Simulation summary

Calculations on ordered CuCo4In2.5Ga0.5 (space group I4/mmm, no. 139) with SevenNet-0 (machine-learned potential) yield an E_form of 0.1 eV atom⁻¹. Calculations on ordered In0.2Al0.8P0.2Sb0.8 (space group R3m, no. 160) with MACE-MPA-0 (machine-learned potential) yield an E_form of -0.2 eV atom⁻¹.